Computed values

rhombohedral TiHf<sub>5</sub>N<sub>6</sub> in R32
functional: hybrid DFT (HSE06)
density of states within about 0.4 eV of the Fermi energy: 0.220 states/eV per atom